Calculated properties

cubic ZnSe(110)/cubic Pr2O3(110) | r2SCAN+rVV10 | work of separation 1.29 J/m² | shortest distance across 1.93 Å | interface dipole 2.60 eV
Si0.8Sc0.2O1.16N0.5 in contact with 4H-SiC | r2SCAN with hybrid band edges (remark: a learned potential made the glass; this method failed a lab check: barrier for electrons) | electron barrier 2.20 eV
ordered CaSn0.75Ge0.25 in No. 25 | PBEsol | bulk modulus 44 GPa
Fm-3m SrO(100) on P21 HfZrO4(001) [ferroelectric hafnia (100)] | r2SCAN+rVV10 with HSE06 band edges | valence offset (film less substrate) 1.02 eV | conduction offset (film less substrate) 0.0787 eV